First-principles data

thallium zinc tin telluride (Tl2ZnSnTe4) [I-42m] | r2SCAN+rVV10 | formation enthalpy: -0.37 eV atom⁻¹
CuSn2Bi3 intermetallic [P3m1] | r2SCAN+rVV10 | formation enthalpy: 0.05 eV atom⁻¹
Mo3O5 [P-3] | r2SCAN+U | formation enthalpy: -1.92 eV atom⁻¹
niobium ruthenium sulfide (NbRuS4) [Imm2] | r2SCAN+rVV10 | formation enthalpy: -0.85 eV atom⁻¹
AgAsSe3 [P2_1/c] | r2SCAN+rVV10 | formation enthalpy: -0.06 eV atom⁻¹
wurtzite InN [P63mc], no spin | DFT-r2SCAN | formation enthalpy: -0.10 eV atom⁻¹ [experimental value: InN (P63mc): formation enthalpy = -4.2 kcal/mol (298 K)]
BaTi2PdAs4 [P-1] | DFT-r2SCAN | formation enthalpy: -0.95 eV atom⁻¹
aluminum carbide (Al7C) [R-3] | DFT-r2SCAN | formation enthalpy: 0.07 eV atom⁻¹
copper zinc oxide (Cu2Zn3O4) [P1] | DFT-r2SCAN | formation enthalpy: -1.20 eV atom⁻¹
bismuth platinum oxide (BiPtO4) [P2] | r2SCAN+rVV10 | formation enthalpy: -0.93 eV atom⁻¹
ε-InSe [P-6m2] | r2SCAN+rVV10 | formation enthalpy: -0.65 eV atom⁻¹ [experimental value: InSe (phase not stated): formation enthalpy = -28.2 kcal/mol (298 K, combustion calorimetry)]
TiMo2In [P4/nmm] | DFT-r2SCAN | formation enthalpy: -0.12 eV atom⁻¹
manganese cobalt germanide (MnCoGe2) [P6/mmm] | DFT-r2SCAN | formation enthalpy: -0.06 eV atom⁻¹
Li2MgCdHfO5 [Cm] | DFT-r2SCAN | formation enthalpy: -2.59 eV atom⁻¹
LaNbSe4 [P21/c] | r2SCAN+rVV10 | formation enthalpy: -1.44 eV atom⁻¹
Co9Al intermetallic [P4/m] | DFT-r2SCAN | formation enthalpy: -0.08 eV atom⁻¹
TbTiTaN4 [P21/c] | DFT-r2SCAN | formation enthalpy: -1.65 eV atom⁻¹
Bi2Ge2S5 [Pc] | r2SCAN+rVV10 | formation enthalpy: -0.38 eV atom⁻¹
Al2TeS5 [Pmc2_1] | r2SCAN+rVV10 | formation enthalpy: -0.63 eV atom⁻¹
titanium gold arsenide (Ti2Au5As2) [Cmcm] | r2SCAN+rVV10 | formation enthalpy: -0.43 eV atom⁻¹
gold gallium silicide (Au2GaSi2) [P2_1/m] | DFT-r2SCAN | formation enthalpy: -0.08 eV atom⁻¹
Ni3Pt4 intermetallic [I4/mmm] | DFT-r2SCAN | formation enthalpy: -0.13 eV atom⁻¹
Mn2CoZn [P4/mmm] | DFT-r2SCAN | formation enthalpy: -0.20 eV atom⁻¹
Pt2ZnIn intermetallic [I4/mmm] | r2SCAN+rVV10 | formation enthalpy: -0.55 eV atom⁻¹